Pd2BrCl3 in P-1 was studied in r2SCAN+rVV10, where its wavenumber of the strongest IR band equals 319 1/cm, its IR intensity of the strongest mode equals 163 km/mol per formula unit, its total integrated infrared absorption intensity per unit volume equals 2.73 km/mol per Å³ and its frequency of the highest optical mode at q = 0 neglecting LO–TO splitting equals 322 1/cm.